Formula; System; Theory; Remark; Calculated mean energy of the lowest majority-spin impurity band in the gap (above the valence band edge) [eV]; Calculated bottom of the lowest majority-spin impurity band in the gap (above the valence band edge) [eV]; Calculated top of the lowest majority-spin impurity band in the gap (above the valence band edge) [eV]; Filling of the lowest majority-spin impurity band in the gap [%]; Share on V of the lowest majority-spin impurity band in the gap [%]; Share on V's neighbors of the lowest majority-spin impurity band in the gap [%]
3C-SiC (space group F-43m) doped with 1.5×10²¹ cm⁻³ V occupying 3.12% of the C sites; periodically repeated neutral impurity with 3m point symmetry, at the pure host's r2SCAN lattice constants, SOC not included; HSE06 on r²SCAN geometries; "not checked against measurements; the valence band edge is ill-defined"; 0.35; 0.18; 0.50; 100; 46; 18